First-principles data

Formula & Case & Theory & Remark & Result \\
\hline
H-transfer step from adsorbed RuO3(OH) to the Ru(10-15) surface, RuO3(OH)* → RuO4* + H* & - & harmonic transition-state theory on rev-vdW-DF2 & this method missed its lab check on barriers & log10 of the forward rate constant in s⁻¹ at 200 °C 4.2; log10 of the forward rate constant in s⁻¹ at 300 °C 5.7; log10 of the forward rate constant in s⁻¹ at 400 °C 6.8; log10 of the reverse rate coefficient in s⁻¹ per surface site at 300 °C, for unit coverages of the reacting species 3.7 \\
Ti(NH3)I2* → Ti(NH3)I* + I* on N/Ti-terminated TiN(100) & - & harmonic transition-state theory on optB88-vdW//rev-vdW-DF2 & the same calculation in rev-vdW-DF2 missed its lab check on barriers & log10 of the forward rate constant in s⁻¹ at 200 °C 4.5; log10 of the forward rate constant in s⁻¹ at 300 °C 6.1; log10 of the forward rate constant in s⁻¹ at 400 °C 7.2 \\
CH3CH(CH3)CH3(a) → CH3CH(CH2)CH3(a) + H(a) on the Al-terminated (110) face of Al3Ta & - & harmonic transition-state theory on RPBE//rev-vdW-DF2 & the reactant is unbound in this method, so this means little & log10 of the forward rate constant in s⁻¹ at 200 °C -5.6; log10 of the forward rate constant in s⁻¹ at 300 °C -2.5; log10 of the forward rate constant in s⁻¹ at 400 °C -0.3 \\
H-elimination step cyclo[CH2CH2CHCHCH2CHCHCH]* → cyclo[CCH2CH2CHCHCH2CHCH]* + H* on an Rh(211) slab & - & harmonic transition-state theory on r²SCAN+rVV10//rev-vdW-DF2 & the same calculation in rev-vdW-DF2 missed its lab check on barriers; the slab's lower magnetic state isn't used & log10 of the forward rate constant in s⁻¹ at 200 °C 10.6; log10 of the forward rate constant in s⁻¹ at 300 °C 11.0; log10 of the forward rate constant in s⁻¹ at 400 °C 11.3; log10 of the reverse rate coefficient in s⁻¹ per surface site at 300 °C, for unit coverages of the reacting species 6.9 \\
the reaction Mo((CH3)3CNH)(NH2)* → Mo(NH2)* + (CH3)3CNH* on Mo/N-terminated β-Mo2N(001) & - & harmonic transition-state theory on rev-vdW-DF2 & this method missed its lab check on barriers; the program warned about an electronic state & log10 of the forward rate constant in s⁻¹ at 200 °C 1.8; log10 of the forward rate constant in s⁻¹ at 300 °C 3.8; log10 of the forward rate constant in s⁻¹ at 400 °C 5.1 \\
loss of hydrogen to the surface, cyclo[C(CH2CH3)CH2CH2CH2CH2]* → cyclo[C(CH2CH3)CH2CH2CH2CH]* + H*, on Ni-terminated δ-Ni2Si(100) (axes b < a < c) & - & harmonic transition-state theory on RPBE//rev-vdW-DF2 & - & log10 of the forward rate constant in s⁻¹ at 200 °C 12.9; log10 of the forward rate constant in s⁻¹ at 300 °C 12.9; log10 of the forward rate constant in s⁻¹ at 400 °C 12.9; log10 of the reverse rate coefficient in s⁻¹ per surface site at 300 °C, for unit coverages of the reacting species 8.5 \\
Al(C2H5)2F* → Al(C2H5)2* + F* on Al/Ir-terminated IrAl(110) & - & harmonic transition-state theory on optB88-vdW//rev-vdW-DF2 & the same calculation in rev-vdW-DF2 missed its lab check on barriers & log10 of the forward rate constant in s⁻¹ at 200 °C 4.0; log10 of the forward rate constant in s⁻¹ at 300 °C 5.8; log10 of the forward rate constant in s⁻¹ at 400 °C 7.1; log10 of the reverse rate coefficient in s⁻¹ per surface site at 300 °C, for unit coverages of the reacting species 13.1; base-10 logarithm of the reactive sticking coefficient at 300 °C 0.0 \\
CCHCHCHC* + O* → CCHCHCC* + OH* on Ir(211) & - & harmonic transition-state theory on optB88-vdW//rev-vdW-DF2 & the same calculation in rev-vdW-DF2 missed its lab check on barriers & common logarithm of the rate constant of the forward reaction in s⁻¹ per site, at 200 °C and unit coverages -4.7; common logarithm of the rate constant of the forward reaction in s⁻¹ per site, at 300 °C and unit coverages -1.4; common logarithm of the rate constant of the forward reaction in s⁻¹ per site, at 400 °C and unit coverages 0.9; log10 of the reverse rate coefficient in s⁻¹ per surface site at 300 °C, for unit coverages of the reacting species 1.6 \\
CH3NC(CH2)N(a) → CH2NC(CH2)N(a) + H(a) on the Si-terminated (111) face of NiSi2 & - & harmonic transition-state theory on RPBE//rev-vdW-DF2 & - & log10 of the forward rate constant in s⁻¹ at 200 °C 1.6; log10 of the forward rate constant in s⁻¹ at 300 °C 3.6; log10 of the forward rate constant in s⁻¹ at 400 °C 5.0; log10 of the reverse rate coefficient in s⁻¹ per surface site at 300 °C, for unit coverages of the reacting species 7.7 \\
the reaction H2O* → OH* + H* on Si-terminated CoSi2(111) precovered with 10.8 O per nm² & 1.12 nm² cell & harmonic transition-state theory on optB88-vdW//rev-vdW-DF2 & the same calculation in rev-vdW-DF2 missed its lab check on clean surfaces' barriers; the surface itself rearranges; the layer rearranges into a lower form than its reference; the layer has a lower arrangement that the search missed; the barrier may be too high, as the path starts above the reactants' lowest state; counts from the reactant's rearranged layer; the top may be too high, as its layer is in a higher form than the reactant's; may include a further rebuilding of the surface; may be too fast, as any rise to the separated fragments isn't counted & log10 of the forward rate constant in s⁻¹ at 200 °C -4.3; log10 of the forward rate constant in s⁻¹ at 300 °C -1.4; log10 of the forward rate constant in s⁻¹ at 400 °C 0.7 \\
reaction AlH2(dmap)* → AlH(dmap)* + H* on Al-terminated θ-CuAl2(001) & dmap: 1-dimethylamino-2-propoxide & harmonic transition-state theory on optB88-vdW//rev-vdW-DF2 & the same calculation in rev-vdW-DF2 missed its lab check on barriers & log10 of the forward rate constant in s⁻¹ at 200 °C 7.0; log10 of the forward rate constant in s⁻¹ at 300 °C 8.1; log10 of the forward rate constant in s⁻¹ at 400 °C 9.0; log10 of the reverse rate coefficient in s⁻¹ per surface site at 300 °C, for unit coverages of the reacting species 10.1; base-10 logarithm of the reactive sticking coefficient at 300 °C 0.0 \\
CH3NH2* dissociation to CH3NH* + H* over Si-terminated TiSi(210) (lattice constants b < c < a) & - & harmonic transition-state theory on RPBE//rev-vdW-DF2 & - & log10 of the forward rate constant in s⁻¹ at 200 °C 1.3; log10 of the forward rate constant in s⁻¹ at 300 °C 3.3; log10 of the forward rate constant in s⁻¹ at 400 °C 4.7; log10 of the reverse rate coefficient in s⁻¹ per surface site at 300 °C, for unit coverages of the reacting species 6.8; base-10 logarithm of the reactive sticking coefficient at 300 °C -7.0 \\
the reaction CH3NH2* → CH3NH* + H* on Mo(110) & - & harmonic transition-state theory on optB88-vdW//rev-vdW-DF2 & the same calculation in rev-vdW-DF2 missed its lab check on barriers & log10 of the forward rate constant in s⁻¹ at 200 °C 5.9; log10 of the forward rate constant in s⁻¹ at 300 °C 7.0; log10 of the forward rate constant in s⁻¹ at 400 °C 7.9; log10 of the reverse rate coefficient in s⁻¹ per surface site at 300 °C, for unit coverages of the reacting species -0.6; base-10 logarithm of the reactive sticking coefficient at 300 °C 0.0 \\
the reaction Ni(Cp)* → Ni* + (Cp)* on Ni/Si-terminated NiSi(111) & - & harmonic transition-state theory on r²SCAN+rVV10//rev-vdW-DF2 & the same calculation in rev-vdW-DF2 missed its lab check on barriers & log10 of the forward rate constant in s⁻¹ at 200 °C 1.3; log10 of the forward rate constant in s⁻¹ at 300 °C 3.3; log10 of the forward rate constant in s⁻¹ at 400 °C 4.7; log10 of the reverse rate coefficient in s⁻¹ per surface site at 300 °C, for unit coverages of the reacting species 1.3 \\
CNH* → NH* + C* on the Si/Ti-terminated C54-TiSi2(131) surface (a < b < c) & - & harmonic transition-state theory on optB88-vdW//rev-vdW-DF2 & the same calculation in rev-vdW-DF2 missed its lab check on barriers & log10 of the forward rate constant in s⁻¹ at 200 °C 1.3; log10 of the forward rate constant in s⁻¹ at 300 °C 3.5; log10 of the forward rate constant in s⁻¹ at 400 °C 5.0 \\
dissociation of SiHN(C(CH3)(NCH3))(CH3)* into Me-amd* and SiH* on Ru/Si-terminated RuSi(110) (CsCl structure) & Me-amd: N,N'-dimethylacetamidinate & harmonic transition-state theory on RPBE//rev-vdW-DF2 & - & log10 of the forward rate constant in s⁻¹ at 200 °C 5.7; log10 of the forward rate constant in s⁻¹ at 300 °C 6.9; log10 of the forward rate constant in s⁻¹ at 400 °C 7.7; log10 of the reverse rate coefficient in s⁻¹ per surface site at 300 °C, for unit coverages of the reacting species 10.3 \\
reaction HfN* → Hf* + N* on Hf/N-terminated HfN(100) & - & harmonic transition-state theory on r²SCAN+rVV10//rev-vdW-DF2 & the same calculation in rev-vdW-DF2 missed its lab check on barriers; the program warned about an electronic state & log10 of the forward rate constant in s⁻¹ at 200 °C -20.5; log10 of the forward rate constant in s⁻¹ at 300 °C -14.7; log10 of the forward rate constant in s⁻¹ at 400 °C -10.6; log10 of the reverse rate coefficient in s⁻¹ per surface site at 300 °C, for unit coverages of the reacting species 10.7 \\
Al(N(CH3)2)F* → AlF* + N(CH3)2* on the Al/Rh-terminated RhAl(110) surface & - & harmonic transition-state theory on rev-vdW-DF2 & this method missed its lab check on barriers & log10 of the forward rate constant in s⁻¹ at 200 °C 5.9; log10 of the forward rate constant in s⁻¹ at 300 °C 7.0; log10 of the forward rate constant in s⁻¹ at 400 °C 7.9; log10 of the reverse rate coefficient in s⁻¹ per surface site at 300 °C, for unit coverages of the reacting species 10.6 \\
*CoH → *Co + *H on the mixed Co/Si-terminated CoSi(100) surface & - & harmonic transition-state theory on rev-vdW-DF2 & this method missed its lab check on barriers & log10 of the forward rate constant in s⁻¹ at 200 °C 8.7; log10 of the forward rate constant in s⁻¹ at 300 °C 9.5; log10 of the forward rate constant in s⁻¹ at 400 °C 10.2 \\
reaction Ti(N(CH3)2)2Cl2* + Al(N(CH3)2)2* → Al(N(CH3)2)2Cl* + Ti(N(CH3)2)2Cl* on Al-terminated γ-TiAl(110) & - & harmonic transition-state theory on r²SCAN+rVV10//rev-vdW-DF2 & the same calculation in rev-vdW-DF2 missed its lab check on barriers; the energy of spin polarization is rev-vdW-DF2's; close to its periodic image, so may depend on the cell's size; a lower minimum lies just before the saddle; the slab's lower magnetic state isn't used & common logarithm of the rate constant of the forward reaction in s⁻¹ per site, at 200 °C and unit coverages 6.8; common logarithm of the rate constant of the forward reaction in s⁻¹ per site, at 300 °C and unit coverages 7.9; common logarithm of the rate constant of the forward reaction in s⁻¹ per site, at 400 °C and unit coverages 8.7 \\
reaction H2* + Cl* → HCl* + H* on Cu(111) & - & harmonic transition-state theory on RPBE//rev-vdW-DF2 & - & common logarithm of the rate constant of the forward reaction in s⁻¹ per site, at 200 °C and unit coverages -0.7; common logarithm of the rate constant of the forward reaction in s⁻¹ per site, at 300 °C and unit coverages 1.1; common logarithm of the rate constant of the forward reaction in s⁻¹ per site, at 400 °C and unit coverages 2.3; log10 of the reverse rate coefficient in s⁻¹ per surface site at 300 °C, for unit coverages of the reacting species 7.8 \\
the reaction SiHOH* → OH* + SiH* on Si-terminated Mo5Si3(110) & - & harmonic transition-state theory on RPBE//rev-vdW-DF2 & - & log10 of the forward rate constant in s⁻¹ at 200 °C 2.0; log10 of the forward rate constant in s⁻¹ at 300 °C 3.7; log10 of the forward rate constant in s⁻¹ at 400 °C 5.0; log10 of the reverse rate coefficient in s⁻¹ per surface site at 300 °C, for unit coverages of the reacting species 6.4 \\
SiF2I2* → SiF2I* + I* on the Si-terminated tetragonal MoSi2(112) surface & - & harmonic transition-state theory on r²SCAN+rVV10//rev-vdW-DF2 & the same calculation in rev-vdW-DF2 missed its lab check on barriers & log10 of the forward rate constant in s⁻¹ at 200 °C 9.4; log10 of the forward rate constant in s⁻¹ at 300 °C 9.9; log10 of the forward rate constant in s⁻¹ at 400 °C 10.3; log10 of the reverse rate coefficient in s⁻¹ per surface site at 300 °C, for unit coverages of the reacting species -4.1; base-10 logarithm of the reactive sticking coefficient at 300 °C -2.6 \\
surface dissociation of adsorbed N2 to 2 adsorbed N atoms on the silicon-terminated (10-12) facet of NbSi2 & - & harmonic transition-state theory on r²SCAN+rVV10//rev-vdW-DF2 & the same calculation in rev-vdW-DF2 missed its lab check on barriers & log10 of the forward rate constant in s⁻¹ at 200 °C 4.9; log10 of the forward rate constant in s⁻¹ at 300 °C 6.0; log10 of the forward rate constant in s⁻¹ at 400 °C 6.8; base-10 logarithm of the reactive sticking coefficient at 300 °C -5.8 \\
formation of 2 CH3* from C2H6* on the Si termination of HfSi(210) (cell axes ordered b < c < a) & - & harmonic transition-state theory on RPBE//rev-vdW-DF2 & - & log10 of the forward rate constant in s⁻¹ at 200 °C -17.6; log10 of the forward rate constant in s⁻¹ at 300 °C -12.4; log10 of the forward rate constant in s⁻¹ at 400 °C -8.8; log10 of the reverse rate coefficient in s⁻¹ per surface site at 300 °C, for unit coverages of the reacting species -1.5; base-10 logarithm of the reactive sticking coefficient at 300 °C -28.2 \\
elementary step Al(C2H5)3* → Al(C2H5)2* + C2H5* on CoAl(110) with mixed Al/Co termination & - & harmonic transition-state theory on rev-vdW-DF2 & this method missed its lab check on barriers; no saddle, as the path falls straight to the products & log10 of the forward rate constant in s⁻¹ at 200 °C 13.0; log10 of the forward rate constant in s⁻¹ at 300 °C 13.1; log10 of the forward rate constant in s⁻¹ at 400 °C 13.0; log10 of the reverse rate coefficient in s⁻¹ per surface site at 300 °C, for unit coverages of the reacting species 8.0; base-10 logarithm of the reactive sticking coefficient at 300 °C 0.0 \\
Al(CH3)3I* + ScI2* → Al(CH3)2I* + Sc(CH3)I2* on Al3Sc(111) (Al/Sc termination) & - & harmonic transition-state theory on r²SCAN+rVV10//rev-vdW-DF2 & the same calculation in rev-vdW-DF2 missed its lab check on barriers; an adsorbate has partly split; the saddle is only one stage's, and another may be higher; DFT didn't follow the whole path & common logarithm of the rate constant of the forward reaction in s⁻¹ per site, at 200 °C and unit coverages 9.6; common logarithm of the rate constant of the forward reaction in s⁻¹ per site, at 300 °C and unit coverages 10.1; common logarithm of the rate constant of the forward reaction in s⁻¹ per site, at 400 °C and unit coverages 10.5 \\
reaction Ni(dmap)2* + O* → Ni(CH3N(CH3)CH2C(CH3)O)(dmap)* + OH* on Ni(111) & dmap: 1-dimethylamino-2-propoxide & harmonic transition-state theory on optB88-vdW//rev-vdW-DF2 & the same calculation in rev-vdW-DF2 missed its lab check on barriers & common logarithm of the rate constant of the forward reaction in s⁻¹ per site, at 200 °C and unit coverages 0.8; common logarithm of the rate constant of the forward reaction in s⁻¹ per site, at 300 °C and unit coverages 3.1; common logarithm of the rate constant of the forward reaction in s⁻¹ per site, at 400 °C and unit coverages 4.7; log10 of the reverse rate coefficient in s⁻¹ per surface site at 300 °C, for unit coverages of the reacting species 3.9 \\
the reaction Al(N(CH3)2)(EtCp)* → Al(EtCp)* + N(CH3)2* on Al-terminated RuAl(100) & - & harmonic transition-state theory on rev-vdW-DF2 & this method missed its lab check on barriers & log10 of the forward rate constant in s⁻¹ at 200 °C 3.8; log10 of the forward rate constant in s⁻¹ at 300 °C 5.6; log10 of the forward rate constant in s⁻¹ at 400 °C 6.8; log10 of the reverse rate coefficient in s⁻¹ per surface site at 300 °C, for unit coverages of the reacting species 13.1 \\
formation of cyclo[C(CH)CHCHCHCH]* and H* from cyclo[C(CH2)CHCHCHCH]* on the Si termination of PtSi(011) (lattice constants b < a < c) & - & harmonic transition-state theory on optB88-vdW//rev-vdW-DF2 & the same calculation in rev-vdW-DF2 missed its lab check on barriers & log10 of the forward rate constant in s⁻¹ at 200 °C -6.1; log10 of the forward rate constant in s⁻¹ at 300 °C -2.7; log10 of the forward rate constant in s⁻¹ at 400 °C -0.2; log10 of the reverse rate coefficient in s⁻¹ per surface site at 300 °C, for unit coverages of the reacting species 1.0; base-10 logarithm of the reactive sticking coefficient at 300 °C 0.0 \\
reaction CoCp(CO)2* → CoCp(CO)* + CO* on Co(0001) & - & harmonic transition-state theory on RPBE//rev-vdW-DF2 & - & log10 of the forward rate constant in s⁻¹ at 200 °C 11.9; log10 of the forward rate constant in s⁻¹ at 300 °C 12.1; log10 of the forward rate constant in s⁻¹ at 400 °C 12.2; log10 of the reverse rate coefficient in s⁻¹ per surface site at 300 °C, for unit coverages of the reacting species 5.8; base-10 logarithm of the reactive sticking coefficient at 300 °C -2.9 \\
the reaction SiH4* + Br* → SiH3* + HBr* on Si-terminated tetragonal WSi2(112) & - & harmonic transition-state theory on rev-vdW-DF2 & this method missed its lab check on barriers & common logarithm of the rate constant of the forward reaction in s⁻¹ per site, at 200 °C and unit coverages -2.0; common logarithm of the rate constant of the forward reaction in s⁻¹ per site, at 300 °C and unit coverages 0.3; common logarithm of the rate constant of the forward reaction in s⁻¹ per site, at 400 °C and unit coverages 2.0; log10 of the reverse rate coefficient in s⁻¹ per surface site at 300 °C, for unit coverages of the reacting species 6.8 \\